Simulation summary

model 4 of the polar SiO2/4H-SiC interfaces, C atom (bonded to 1 C at 1.52 Å and 3 Si at 1.96 to 2.01 Å; 1.6 Å from the defect's centre; 1.3 Å into the 4H-SiC from the interface at the Si face (0001) of 4H-SiC) at a regular C-C bond with added F (charge +1; 0.2 Å into the 4H-SiC from the interface at the Si face (0001) of 4H-SiC) in a stack by HSE06 (remark: one small model of the interface; the passivant doesn't stay bonded at the defect; a bond of the stack has broken; the named bond stays whole, and another breaks) → intrinsic-atomic-orbital (IAO) charge of C (ground state) -0.75 e